First-principles data

At the r²SCAN, with a whole hole level, monoclinic F2OS (space group P2_1/c) shows a cross-section σ at the first sulfur K-edge NEXAFS peak with a full 1s hole of 0.721 Mb, an energy of the first absorption maximum at the sulfur K edge in the full-core-hole (FCH) approximation of 2477.1 eV, a position of the first maximum in the first derivative of the full-core-hole S K-edge XAS spectrum of 2476.5 eV and a position of the most intense feature in the sulfur K-edge spectrum calculated with a full 1s hole of 2477.1 eV. At the r²SCAN, with a whole hole level, rhombohedral S (space group R-3) shows a cross-section σ at the first sulfur K-edge NEXAFS peak with a full 1s hole of 0.408 Mb, an energy of the first absorption maximum at the sulfur K edge in the full-core-hole (FCH) approximation of 2471.9 eV, a position of the first maximum in the first derivative of the full-core-hole S K-edge XAS spectrum of 2471.4 eV and a position of the most intense feature in the sulfur K-edge spectrum calculated with a full 1s hole of 2471.9 eV.